crystal, space group, theory, result
Ba4Au3Ge, Pmm2, r2SCAN, average Bader charge of Ba 1.19 e; average Bader charge of Au -1.20 e; average Bader charge of Ge -1.16 e
rutile CoF2, -, r2SCAN+U, average Bader charge of Co 1.56 e; average Bader charge of F -0.78 e